Computed values

Y6SbTe3S2 (C2/m) | GGA-PBEsol | mean atomic volume 25.5 Å^3/atom
AuAsO4 (I-4, #82) | GGA-PBEsol | mean atomic volume 13.7 Å^3/atom
SrGe2O5 (P-1) | MACE-MPA-0 (machine-learned potential) | mean atomic volume 12.5 Å^3/atom
RuAl8 (I4/mmm) | PET-OMat-S (machine-learned potential) | mean atomic volume 15.6 Å^3/atom
MnGdSb2O8 (P2, #3) | HSE06 | mean atomic volume 12.1 Å^3/atom
Fe8Zr2SiGe3 (Amm2, #38) | GGA-PBEsol | mean atomic volume 12.8 Å^3/atom
KNaCd2BiSb (Cm) | r²SCAN | mean atomic volume 30.8 Å^3/atom
ZnAs4 (P21/c, #14) | BEEF-vdW (remark: doubtful: this method may have relaxed the cell to another structure than the given one) | mean atomic volume 23.8 Å^3/atom